Calculated properties

PBE0-D3(BJ)//ωB97X-D3(BJ) gives the gas-phase dissociative ionization e⁻ + ReOF3 → ReF3 + O⁺ + 2 e⁻ (remark: not checked against measurements) a thermochemical threshold energy at 0 K of 19.97 eV.

PBE0-D3(BJ)//ωB97X-D3(BJ) predicts that the gas-phase ion-pair formation e⁻ + AcOEt → OEt⁻ + CH3CO⁺ + e⁻ (parent molecule: ethyl acetate) (remark: not checked against measurements) has a thermochemical threshold energy at 0 K of 9.66 eV.

r²SCAN-D4//ωB97X-D3(BJ) gives the gas-phase dissociative electron attachment e⁻ + PGMEA → CH3CHOC(O)CH3 + CH2OMe⁻ (rearranged) (parent molecule: 1-methoxy-2-propyl acetate) (remark: not checked against measurements) a thermochemical threshold energy at 0 K of 1.46 eV.

B2GP-PLYP-D3(BJ)//ωB97X-D3(BJ) gives the gas-phase dissociative electron attachment e⁻ + CH2(SiH3)2 → SiH3CH2SiH2⁻ + H (parent molecule: 1,3-disilapropane) (remark: not checked against measurements) a thermochemical threshold energy at 0 K of 2.51 eV.